Computed values

compound, symmetry, method, result
Cr5Ge, No. 65, SevenNet-l3i5 (machine-learned potential), lowest optical phonon at the zone centre (negative if imaginary) 122.6 cm⁻¹
Hf3NiP, Cmcm, PET-OMAD-S (machine-learned potential), lowest optical phonon at the zone centre (negative if imaginary) 54.29 cm⁻¹
HfZrB2, P4/mmm, r²SCAN, lowest optical phonon at the zone centre (negative if imaginary) 145.5 cm⁻¹
TlAgSe, P4/nmm, rev-vdW-DF2, lowest optical phonon at the zone centre (negative if imaginary) 31.53 cm⁻¹
Cd2SiTe4, No. 121, GGA-PBEsol, lowest optical phonon at the zone centre (negative if imaginary) 43.41 cm⁻¹; mean electronic relative permittivity 8.825; long-wavelength refractive index (mean over directions) 2.971
LiIr2CuO6, No. 146, MACE-MPA-0 (machine-learned potential), lowest optical phonon at the zone centre (negative if imaginary) 78.84 cm⁻¹
Pb2MgSeTe2, No. 139, PET-OMat-S (machine-learned potential), lowest optical phonon at the zone centre (negative if imaginary) -131.8 cm⁻¹
Mo2Ir3Ni3, No. 187, PET-OMat-S (machine-learned potential), lowest optical phonon at the zone centre (negative if imaginary) 90.80 cm⁻¹